Simulation summary

With DFT (PBEsol), we obtain for O3-NaScO₂ (-1.5% isotropic strain within the (0001) plane) a wavenumber of the lowest-lying optical phonon at the Brillouin zone centre (negative if imaginary) of 172.2 1/cm, a mean electronic dielectric constant ε∞ of 3.851, a zero-frequency electronic refractive index (directional average) of 1.962 and a double refraction (ne − no) of -0.275.
Calculations on NaAlAsI in #69 ((010)-plane biaxial strain: +1%, cell clamped out of plane) with DFT (PBE) yield a strain-induced change in total energy of 0.719 meV atom⁻¹ and an average in-plane stress (σxx + σyy)/2 (tensile > 0) of 0.539 GPa.
With DFT (PBE), we obtain for MnZn₅Te₆ in #156 a maximum local spin moment of 4.270 μ_B.
With DFT (PBE), we obtain for ordered ZnS₀.₅Se₀.₅ in #115 a lattice constant a of 3.949 angstrom, a cell length c of 5.587 angstrom, a calculated density of 4.607 g/cm^3 and an average nearest-neighbour interatomic distance of 2.398 angstrom.
Calculations on Ga₆AlInP₈ in #6 (uniaxially strained by -1.6% along [010]) with CHGNet 0.3.0+D3(BJ) (machine-learned potential) yield a strain-induced change in total energy of 0.741 meV atom⁻¹ and a σ_uniaxial (tensile > 0) of -0.684 GPa.
Experimentally, SiC (P63mc) has a band gap of 3.3 eV (2H, 298 K, indirect, approximate). Calculations on 2H-SiC in P63mc with GW (G₀W₀@PBE) yield a theoretical bandgap energy of 3.13 eV.
With r2SCAN meta-GGA, we obtain for Ca₂ZrTiO₆ in #87 (remark: doubtful) a conduction-band effective mass of 1.02 m₀.
With GFN1-xTB (tight binding), we obtain for ordered InP₀.₇₅Sb₀.₂₅ in #38 (uniaxially strained by +2.4% along [010]) a strain-induced change in total energy of 2.733 meV atom⁻¹ and a σ_uniaxial (tensile > 0) of 1.305 GPa.
With DFT (PBEsol), we obtain for ordered AlP₀.₅Sb₀.₅ in #156 (uniaxially strained by -2% along [11-20]) a wavenumber of the lowest-lying optical phonon at the Brillouin zone centre (negative if imaginary) of 58.95 1/cm.
With DFT (PBEsol), we obtain for ordered Zr₀.₂₅Ti₀.₇₅Se₂ in #65 a mean density of states in a window of roughly ±0.4 eV centred on EF of 0.295 states/eV per atom.
In experiments on SbI3 (R-3), the highest zone-centre phonon is 177 cm⁻¹ (powder, Au mode, dispersed in Nujol, infrared absorption). Calculations on rhombohedral SbI₃ in #148 with PBE+D3(BJ) (remark: without LO-TO splitting) yield a highest Γ-point phonon frequency of 164 1/cm.
With DFT (PBEsol), we obtain for RbCuVN₂ in #115 (constrained to the KCuVN₂ lattice) a magnetic moment per atom of 0.17 μB per atom.